Calculated properties

r2SCAN+rVV10 gives TlPu2I6 in P-31m an energy separation to the next valence band of the same spin of 0.40 eV and an energy separation between the spin-up and spin-down valence-band maxima of 2.01 eV.
DFT-r2SCAN predicts that AgSnSe2 (silver tin diselenide) in R-3m has an average volume of silver atoms by Bader partitioning of 19.1 Å³, an average volume of tin atoms by Bader partitioning of 20.3 Å³ and an average volume of selenium atoms by Bader partitioning of 26.4 Å³.